According to r2SCAN+rVV10, the reaction Cl* + H* → HCl(g) (recombinative desorption) at two neighbouring rebonded atoms at a step's foot (Si-Cl and Ge-H) on otherwise Cl-covered Si(001)-2×1 with rebonded SB steps (4.73 nm² cell) (remark: the saddle may be that of another motion) has a transition-state interatomic distance of the Cl–H bond made in the reaction of 1.29 Å, a R(Ge-H) in the transition-state geometry, bond broken of 3.67 Å, a R(Si-Cl) in the transition-state geometry, bond broken of 2.55 Å and a lower bound on the TS imaginary frequency of 247 1/cm.
According to r2SCAN+rVV10, one Mn atom on a defect-free, freestanding hexagonal SiO2 bilayer (remark: this method missed its lab check) has an Eb at the lowest-energy site, relative to the free atom (positive = bound) of 0.13 eV, a penetration transition-state energy vs. free atom of 0.79 eV, an energy change on moving one Mn atom from the bulk to its most stable site of 3.32 eV and a relative energy of the pass-through transition state (zero: Mn atom in its bulk) of 4.24 eV.
At the r2SCAN (VASP) level, Ag occupying an interstitial site at a (111) extrinsic fault in Si (silicon) (space group Fd-3m) (defect charge of +1) shows a Bader partial charge of silver at the most energetically favourable position within or adjacent to the fault of 0.1 e, a closest silver–silicon contact at the energetically preferred site in or adjoining the fault of 2.606 Å, a Q_Bader(Ag), far from the fault of 0.0 e and a smallest silver–silicon separation well away from the fault of 2.494 Å.
At the LAK on r2SCAN geometries level, an In atom (bonded to 7 O; 2.99 Å from the defect) at an O vacancy holding two H (charge +2; as one H on metal and a hydroxyl; the missing O was bonded to 3 In and 1 Zn; nearest metals Zn at 1.8 Å, In at 2.1 Å, In at 2.4 Å, In at 2.4 Å and Ga at 3.8 Å) in amorphous In-Ga-Zn-O (In:Ga:Zn = 2:1:1) (remark: such values missed their lab check, which had only other elements; a learned potential made the glass; the sign means little, as η is near 1) shows a C_Q(¹¹⁵In) of 157 MHz.
According to r2SCAN-D4//ωB97X-D3(BJ), the reaction Fe(C2H4)(CO)4(g) → Fe(CO)4(g) + C2H4(g) (remark: not checked against measurements; the double hybrid and the other functionals disagree; a ground state's spin is unsure) has a bond dissociation energy at 0 K of 1.38 eV.
At the DFT (PBEsol) level, rock salt Zn0.67Mg0.33O with Ti on 2.08% of the cation sites and compensating vacancies on 2.08% of the cation sites (stress-free, one quasi-random Zn30Mg16TiO48 cell) (remark: the same calculation in r2SCAN+rVV10 missed its lab check) shows an energy above the wurtzite phase of 38.1 meV per formula unit.
According to r2SCAN-D4//PBE0-D3(BJ), the gas-phase reaction RhCl(CO)2 → RhCl(CO) + CO (remark: not checked against measurements; spin-orbit coupling is treated only roughly) has a bond-breaking enthalpy at 298 K of 223.0 kJ mol⁻¹.
At the optB88-vdW//rev-vdW-DF2 level, Ni(CH3NC(CH3)NCH2)/NiAl(110) (Al/Ni termination) (remark: the same calculation in rev-vdW-DF2 missed its lab check) shows a formation energy (reference phases: Ni(s), CH4(g), NH3(g), H2(g)) of 4.45 eV.
According to r2SCAN-D4//ωB97X-D3(BJ), gaseous As(NMe2) (name: (dimethylamido)arsenic) (remark: not checked against measurements) has a VDE of the anion of 0.82 eV.
According to r2SCAN+rVV10, a loss peak (mostly the antisymmetric N-H stretch of weakly hydrogen-bonded NH2 bonded to Si) in the infrared difference spectrum (after less before, reacting groups only, field normal to the surface, 20 cm-1 line width) of the step N-H* + SiMe3(NMe2) → N-SiMe3* + HNMe2 on NH2-functionalized (101) face of α-cristobalite SiO2 (4.9 groups/nm²) (slab model with a cell area of 1.6 nm²) (remark: such values missed their lab check in r2SCAN+rVV10; one of several forms of this termination; the product may have lower forms) has a harmonic vibrational frequency of 3609 1/cm.
At the PBEsol + Landauer transport level, the interface between hcp Ru(0001) and bcc Mo(110) (bottom-to-top order, 12:11 surface-cell match, maximum strain 2%, 14° twist between close-packed rows of successive crystals) (remark: the same calculation in r2SCAN missed its lab check; an idealized interface) shows a RA product of 0.840 fΩ m², a mean probability of electron backscattering into the lower Ru for incidence from that side of 61.3 %, an electron reflection coefficient R (mean), top Mo side incidence of 46.9 % and an area-normalized Landauer conductance of 0.6435 ×10¹⁵ S/m².
According to HSE06 on r2SCAN geometries, Si3N4 (silicon nitride) (space group P63/m) (β-Si3N4 prototype, compression ∥ [0001], all other σij = 0) (remark: not checked against measurements; in r2SCAN an instability sets in before the peak) has a theoretical compressive strength estimated at the r2SCAN peak-stress strain of 267.9 GPa.
At the r2SCAN with a full core hole level, an O atom (neighbours Ga at 1.87 Å (which has 4 O), In at 2.11 Å (4 O), In at 2.15 Å (5 O); 2.5 Å from the defect) at an O vacancy (charge 0; the missing O was bonded to 3 In; nearest metals In at 1.8 Å, In at 2.3 Å, In at 2.3 Å, In at 3.1 Å and In at 3.6 Å) in amorphous In-Ga-Zn-O (In:Ga:Zn = 10:1:1) (1 eV broadening, energies calibrated against the measured ZnO peak) (remark: not checked against measurements; a learned potential made the glass; it may ionize in a larger cell) shows an oxygen K-edge photoabsorption cross section at peak 1 of 3 of 0.92 Mb, an absolute height of the 2nd of 3 peaks in the oxygen K-edge absorption spectrum of 0.91 Mb and an O K-edge NEXAFS cross section at the 3rd of 3 maxima of 0.35 Mb.
According to RPBE, MeNH2 adsorbed on bare Cu(111) (coverage 1.14 × 10¹⁴ cm⁻², molecular state) (remark: the same calculation in r2SCAN+rVV10 missed its lab check) has an energy of adsorption, negative when adsorption is favorable of -0.28 eV.
At the scalar-relativistic PBE0 level, a neutral Co atom interacting with a neutral Se atom in vacuum (collision: head-on, energy: CM frame, electronic state: lowest found) (remark: not checked against measurements) shows a minimum approach distance at an energy of 1000 eV of 0.563 Å and a minimum approach distance at an energy of 3000 eV of 0.3925 Å.
At the r2SCAN ΔSCF on r2SCAN+rVV10 geometries level, an O atom (bonded to C, and to Ir of the surface) of intact adsorbed hexafluoroacetylacetone (enol) on O-covered Ir(111) (0.25 ML, fcc sites, 2×2) (surface coverage 0.98 nm⁻²) (remark: not checked against measurements; a bond of the surface opens) shows a core-level O 1s binding-energy shift (relative to O bonded to C in gaseous Hhfac, after adding the adsorbate-free surface's work function) of -1.88 eV, an initial-state part of the O 1s shift (relative to O bonded to C in gaseous Hhfac, after adding the adsorbate-free surface's work function) of 1.30 eV and a final-state (screening) part of the O 1s shift (relative to O bonded to C in gaseous Hhfac, after adding the adsorbate-free surface's work function) of -3.18 eV.